DFT results

- hydrogen-passivated silicon (111) surface outside the reaction site, reaction SiH3CH3(g) → SiH3* + CH3* (dissociative adsorption) at two neighbouring top atoms (bare Si and bare Si), 1.15 nm² cell: RPBE//r2SCAN+rVV10 (remark: not checked against measurements) adsorption energy before reaction (negative if bound) 0.03 eV, reaction energy from separated reactants to product -1.93 eV
- amorphous Al2O3 surface with an OH density of 7.2 nm⁻², etch step *Al + *OH + HBr(g) → *Al-Br + H2O(g) (HBr turning OH into H2O), 1.11 nm² cell: RPBE//r2SCAN+rVV10 (remark: not checked against measurements; one patch of a glass that a learned potential made; the surface is metastable, as it has a lower form) adsorption energy before reaction (negative if bound) -0.03 eV, lowest reaction energy found among the sites, separated reactants to separated products -0.50 eV
- α-cristobalite SiO2(101) with 4.9 single Si-OH groups per nm², reaction O-SiMe3* + OH → O-SiMe2(OH)* + Me (ligand's substitution by a radical; following O-H* + SiMe3(NMe2) → O-SiMe3* + HNMe2; the grafted Si is bonded to one O of the surface), 1.63 nm² cell: ωB97M-V//r2SCAN+rVV10 with a CCSD(T) cluster correction (remark: not checked against measurements) adsorption energy before reaction (negative if bound) -0.22 eV
- otherwise H-covered Si(001)-2×1, reaction GeCl2(g) → GeCl2* (addition to dangling bonds; the Ge atom bridges the two sites) at the two atoms of one dimer (bare Ge and bare Ge), 2.36 nm² cell: RPBE//r2SCAN+rVV10 (remark: not checked against measurements; one of the step's bonds has already formed) adsorption energy before reaction (negative if bound) -0.15 eV
- 4H-SiC(11-20) that is otherwise covered with H, reaction H2(g) + Cl* → H* + HCl(g) (exchange with a surface group; the two bonds swap partners) at a surface Si atom, a neighbouring C bears H, 1.07 nm² cell: ωB97M-V//r2SCAN+rVV10 (remark: not checked against measurements) adsorption energy before reaction (negative if bound) -0.07 eV, energy of reaction between isolated reactants and isolated products 0.98 eV, ΔE_rxn from the separated reactants to the adsorbed products, prior to desorption 0.82 eV, energy cost of desorbing the gaseous product from the surface 0.16 eV
- otherwise H-covered AlN(0001), reaction Mg(C5H5)2(g) + NH2* → NH(MgC5H5)* + C5H6(g) (exchange with a surface group; the two bonds swap partners) at a surface Al atom, H on three top atoms in four, a neighbouring Al bears H, 1.00 nm² cell: HSE06-D3(BJ)//r2SCAN+rVV10 (remark: not checked against measurements; the surface rearranged as it relaxed) adsorption energy before reaction (negative if bound) -1.39 eV, energy of reaction between isolated reactants and isolated products -0.16 eV, ΔE_rxn from the separated reactants to the adsorbed products, prior to desorption -0.85 eV, energy cost of desorbing the gaseous product from the surface 0.69 eV
- amorphous InGaZnO4 surface with an OH density of 6.9 nm⁻², reaction O-AlEt2* + H2O → O-AlEt(OH)* + C2H6 (co-reactant's ligand exchange; following O-H* + AlEt3 → O-AlEt2* + C2H6; the grafted Al is bonded to one O and one OH of the surface), 1.16 nm² cell: RPBE//r2SCAN+rVV10 (remark: not checked against measurements; one patch of a glass that a learned potential made; the reference surface relaxed to a lower form) adsorption energy before reaction (negative if bound) -0.15 eV, energy of reaction between isolated reactants and isolated products -0.62 eV, overall reaction energy at the best site found, separated reactants to separated products -1.95 eV, ΔE_rxn from the separated reactants to the adsorbed products, prior to desorption -0.45 eV, energy cost of desorbing the gaseous product from the surface -0.17 eV
- SnF4(001) surface, ligand transfer F* + BCl3 → Cl* + BFCl2, which hands Cl to a top Sn atom (originally bonded to 6 F), 1.65 nm² cell: RPBE//r2SCAN+rVV10 (remark: not checked against measurements) adsorption energy before reaction (negative if bound) 0.31 eV, E_rxn, isolated reactants to isolated products -0.75 eV, ΔE_rxn (separated reactants → adsorbed products, before desorption) -0.49 eV, desorption energy of the gaseous reaction product -0.26 eV
- aminated monoclinic HfO2 (001), bearing 3.8 bridging NH2 per nm² and 3.8 bridging OH per nm², etch step *Hf + *NH2 + HF(g) → *Hf-F + NH3(g) (HF turning NH2 into NH3), 1.06 nm² cell: r2SCAN+rVV10 (remark: not checked against measurements; the surface is metastable, as it has a lower form) adsorption energy before reaction (negative if bound) -0.47 eV, E_rxn, isolated reactants to isolated products -0.30 eV, lowest reaction energy found among the sites, separated reactants to separated products -1.10 eV, ΔE_rxn (separated reactants → adsorbed products, before desorption) -1.54 eV
- otherwise H-saturated Ge(001)(2×1), reaction SiHCl3(g) → SiHCl2* + Cl* (dissociative adsorption) at the two atoms of one dimer (bare Ge and bare Ge), 2.56 nm² cell: rev-vdW-DF2//r2SCAN+rVV10 (remark: not checked against measurements) adsorption energy before reaction (negative if bound) -0.35 eV, reaction energy from separated reactants to product -1.32 eV
- In0.25Ga0.75N(10-10) clean surface, reaction NH3(g) → NH2* + H* (dissociative adsorption; NH2 goes to the Ga atom and H to the N atom) at two bonded surface atoms (bare Ga and bare N), 1.39 nm² cell: RPBE//r2SCAN+rVV10 (remark: not checked against measurements; one random arrangement of the alloy) adsorption energy before reaction (negative if bound) -1.00 eV, reaction energy from separated reactants to product -1.43 eV
- adsorbate-free rutile-type TiO2(110), etch step CH2F2(g) → CH2F (on 1 O and 1 Ti) + F (on 1 Ti) (CH2F2 breaking its C-F bond), 1.15 nm² cell: ωB97M-V//r2SCAN+rVV10 (remark: not checked against measurements; sensitive to the slab's thickness) adsorption energy before reaction (negative if bound) -0.81 eV, reaction energy relative to the separated reactants -2.04 eV
- bare MgO(100), ligand transfer O* + CCl4 → O-CCl3* + Cl*, which hands Cl to a top Mg atom (originally bonded to 5 O), 1.41 nm² cell: HSE06-D3(BJ)//r2SCAN+rVV10 (remark: not checked against measurements) adsorption energy before reaction (negative if bound) -0.69 eV
- Si3N4 (amorphous, surface NH2: 4.3 nm⁻², surface NH: 4.3 nm⁻²), etch step (*N)2(*NH)Si(NH2) + H2O(g) → (*N)2(*NH)Si(OH) + NH3(g) (H2O replacing NH2), at the Si that starts bonded to N at 1.71, N at 1.71, N at 1.81 and N at 1.85 Å, whose 1.71 Å bond breaks, 1.16 nm² cell: RPBE//r2SCAN+rVV10 (remark: not checked against measurements; one patch of a glass that a learned potential made; one site of one small amorphous model; the surface is metastable, as it has a lower form) reactant adsorption energy (negative if bound) -0.14 eV, energy of the separated products relative to the separated reactants for the best site found -0.68 eV
- clean (111) surface of bixbyite In2O3, ligand transfer O* + CCl4 → O-CCl3* + Cl*, which hands Cl to a top In atom (originally bonded to 5 O), 1.78 nm² cell: rev-vdW-DF2//r2SCAN+rVV10 (remark: not checked against measurements) adsorption energy before reaction (negative if bound) -0.66 eV
- hydroxylated monoclinic ZrO2(-111), with 4.5 bridging OH per nm², reaction O-H* + InMe3 → O-InMe2* + CH4 (first ligand exchange), 1.33 nm² cell: r2SCAN+rVV10 (remark: not checked against measurements; includes a rearrangement of the surface) reactant adsorption energy (negative if bound) -1.40 eV